First-principles data

At the ωB97M-V/SMD//B3LYP-D4 with no outer waters level, [CrCl<sub>2</sub>(OH)(H<sub>2</sub>O)<sub>3</sub>] dissolved in water (octahedral coordination, spin quartet) shows an intrinsic atomic orbital charge on Cr of 1.39 e, a mean intrinsic atomic orbital charge per Cl ligand of -0.65 e, an intrinsic atomic orbital charge on the hydroxide ligand of -0.57 e, a mean intrinsic atomic orbital charge per water ligand of 0.16 e, an intrinsic atomic orbital charge on the most positive H of 0.440 e and a spin population on Cr of 2.92.